Computed values

ZrSe2 (zirconium diselenide), nanosheet, uniaxial strain ε_yy = +1.5%, y in-plane and ⊥ shortest lattice vector by GFN1-xTB (tight binding) -> calculated band gap 0.65 eV
O8 Si2 Ta1 Y1 (I-4m2), [001], [110] shear strain component = +4.5% by HSE06@PBE -> calculated band gap 5.48 eV
alpha-gallium arsenate (P3_121) by DFT (PBE) -> lattice parameter a 5.101 Å, unit-cell edge length c 11.66 Å, density 3.955 g cm⁻³, mean NN distance 1.748 Å [observed: a = 4.986, c = 11.375 Å (α-quartz structure, 173 K, diffraction), density = 4.2 g/cm³ (hexagonal, calculated from X-ray cell)]
SnGeO4, sheet by DFT (PBE) -> conduction band minimum below the vacuum level 5.41 eV
N11 Na3 V6 (P4bm) by DFT (r2SCAN) -> mean atomic volume 13.9 Å^3/atom
InAlO3, sheet by DFT (PBE) (remark: without LO-TO splitting) -> top zone-centre optical mode 651 1/cm
Au1 In1 Li6 S4 (R-3) by DFT (PBE) (remark: doubtful: it includes the strain energy of another functional's geometry) -> formation energy from the elements -0.89 eV per atom
Bi1 Ge1 S4 Sb1, nanosheet by DFT (PBEsol) -> calculated band gap 0.68 eV
Zr2FePt3 (R-3m) by MACE-MPA-0 (machine-learned potential) -> formation energy from the elements -0.74 eV per atom
Bi1 O3 Ru1 (P4mm) by r2SCAN+rVV10 -> electronic density of states near the Fermi level (within about 0.2 eV) 0.453 states/eV per atom
Al6 Co1 Ni1 Ru1 (P-3m1) by DFT (PBEsol) -> mean atomic volume 15.3 Å^3/atom
O6 Sc1 Ti2 Y1 (P-3m1) by MACE-MPA-0 (machine-learned potential) -> mean atomic volume 12.3 Å^3/atom
YNbO4 (yttrium niobate) (P-4m2) by DFT (PBEsol) -> formation energy from the elements -3.08 eV per atom
Al1 B2 N1 P2 (P3m1) by DFT (PBE) -> density 3.052 g cm⁻³, mean NN distance 1.867 Å, lattice parameter a 2.802 Å, unit-cell edge length c 9.964 Å, average N-site bond length (4 nearest neighbors) 1.658 Å
delafossite copper indium oxide, under biaxial strain of -0.8% in the (11-20) plane by DFT (PBEsol) -> calculated band gap 0.42 eV
Ga4TeSe2S (P3m1) by PBE+D3(BJ) -> CBM effective mass 0.12 mₑ